Formula & Space group & System & Functional & Remark & Result \\
\hline
La$_5$Ru$_2$Ga & Fmmm & yttrium on the lanthanum site (YLa) (site 1 of 3), 1 of 20 replaced & rev-vdW-DF2 & - & DOS near E$_F$ (about ±0.4 eV) 0.869 states/eV per atom \\
Sr3Ta2O7 & I4/mmm & V substituting for Ta, 1 in 4 & vdW-DF & - & DOS near E$_F$ (about ±0.4 eV) 0.178 states/eV per atom; DOS spin polarization near E$_F$ -3.80 %; total spin magnetic moment of the cell 2.71 μB; max. atomic spin moment m$_s$ 2.162 μB \\
VNi$_6$In & P4/mmm & - & MS-PBEl & doubtful: the average over energy may be far from the value at the Fermi level itself, and can even change the other way & DOS near E$_F$ (about ±0.4 eV) 0.673 states/eV per atom \\
Zr$_8$N$_2$O$_3$ & C2/m & bismuth on the zirconium site (BiZr) (next to 1 N and 3 O), 1 of 16 replaced & HSE & - & DOS near E$_F$ (about ±0.4 eV) 0.292 states/eV per atom \\
Ga$_3$NPAs & Cm & antimony on the arsenic site (SbAs) (site 1 of 2), 1 of 6 replaced & r²SCAN+D3(BJ) & - & DOS near E$_F$ (about ±0.4 eV) 0.031 states/eV per atom \\
MgRh$_4$Zn$_2$In & P4/mmm & gold on the magnesium site (AuMg), 1 of 4 replaced & r²SCAN+SOC & - & DOS near E$_F$ (about ±0.4 eV) 0.500 states/eV per atom \\
Cu$_7$Zn & Fm$\bar{3}$m & - & HLE17 & - & DOS near E$_F$ (about ±0.4 eV) 0.257 states/eV per atom \\
MnFe$_4$Ni$_{15}$ & P4/mmm & molybdenum on the iron site (MoFe) (site 1 of 2), Mo doping level: 25% & r²SCAN & - & DOS near E$_F$ (about ±0.4 eV) 0.644 states/eV per atom; DOS spin polarization near E$_F$ -31.93 %; total spin magnetic moment of the cell 22.23 μB; max. atomic spin moment m$_s$ 3.762 μB \\
CaCuSn & Pnma & indium on the tin site (InSn), 1 of 8 replaced & HSE & - & DOS near E$_F$ (about ±0.4 eV) 0.342 states/eV per atom \\
MgScTiS4 & Imma & - & r²SCAN+D3(BJ) & - & DOS near E$_F$ (about ±0.4 eV) 0.246 states/eV per atom; DOS spin polarization near E$_F$ 94.22 %; max. atomic spin moment m$_s$ 0.842 μB \\
NiSi$_2$ & I4/mmm & gold on the nickel site (AuNi), 12.5% Au-doped, under -0.75% (001) epitaxial strain & GGA-PBEsol & - & DOS near E$_F$ (about ±0.4 eV) 0.314 states/eV per atom \\
Ti2W & P-3m1 & Ta substituting for Ti, 1 in 36 & r²SCAN+SOC & - & DOS near E$_F$ (about ±0.4 eV) 1.303 states/eV per atom \\
Nb$_5$Mn$_4$Ru & P4/mmm & cobalt on the ruthenium site (CoRu), 1 of 4 replaced & r²SCAN & - & DOS near E$_F$ (about ±0.4 eV) 0.455 states/eV per atom; DOS spin polarization near E$_F$ 4.65 %; total spin magnetic moment of the cell 2.03 μB; max. atomic spin moment m$_s$ 1.704 μB \\
Pt$_5$In & C2/m & neutral platinum vacancy (VPt) (site 3 of 3), supercell size: 36 atoms & HSE & - & DOS near E$_F$ (about ±0.4 eV) 0.644 states/eV per atom \\
Au$_2$Cu$_3$ & R$\bar{3}$m & neutral gold vacancy (VAu), supercell size: 35 atoms & GGA-PBEsol & - & DOS near E$_F$ (about ±0.4 eV) 0.294 states/eV per atom \\
Ca$_4$PdIn & C2/c & - & vdW-DF2 & - & DOS near E$_F$ (about ±0.4 eV) 0.704 states/eV per atom \\